First-principles data

| Crystal | Symmetry | Functional | net magnetization [μB per atom] |
|---|---|---|---|
| tetragonal strontium ruthenium oxide (Sr2RuO5) | P4/nmm, #129 | r²SCAN | 0.00 |
| Bi2MnHfS6 | Pbcn | r2SCAN+rVV10 | 0.00 |
| orthorhombic nickel zinc hydride (Ni2Zn2H) | Cmce, #64 | r²SCAN | 0.00 |
| orthorhombic BF3 | P212121, #19 | r2SCAN+rVV10 | 0.00 |